Simulation summary

With AM05, we obtain for BaNaAl8 in Cmmm (remark: doubtful) a density of states within about 0.2 eV of the Fermi level of 0.263 states/eV per atom.
Calculations on SnGeS4 in P2/m (sheared by +4.5% between the [010] and [001] axes) with PBE+D3(BJ) yield a mean electron effective mass of 0.38 electron masses.
With LAK, we obtain for LaIr5 in P6/mmm (lattice fixed to that of LaNi5) a density of states within about 0.2 eV of the Fermi level of 0.971 states/eV per atom.
Calculations on Sn3GeSi2N8 in Pm with PBE0@PBE yield a calculated smallest direct gap of 2.997 eV.
Calculations on Ni8GeSi7 in Pm with DFT (PBEsol) yield a density of states within about 0.4 eV of the Fermi level of 0.280 states/eV per atom.
With rev-vdW-DF2, we obtain for Ga2AsBr in R3m a calculated smallest direct gap of 1.157 eV.
Calculations on Rb2GeSe3 in C2/m (-2.4% uniaxial strain along [001], other dimensions held) with DFT-LDA yield a hole mass (harmonic mean over directions) of 1.307 m_e.
Calculations on GeSnO4 in Cmmm with DFT (PBE) (remark: without LO-TO splitting) yield a highest zone-center phonon frequency of 744 cm⁻¹.
With DFT-LDA, we obtain for TiSi3C4 in P3m1 a calculated smallest direct gap of 1.059 eV.
Calculations on AgCu4Al5 in C2/m (+3.6% uniaxial strain along [010], other dimensions held) with DFT (PBEsol) yield a density of states within about 0.2 eV of the Fermi level of 0.218 states/eV per atom.
Calculations on Zr2HfGeO8 in Cm with DFT (PBEsol) yield a calculated smallest direct gap of 3.775 eV.
Calculations on GeZrO4 in Cmmm (uniaxial strain ε = +1% along [010]) with DFT (PBEsol) yield an energy relative to the unstrained cell of 1.391 meV/atom and a uniaxial stress, positive in tension of 4.428 GPa.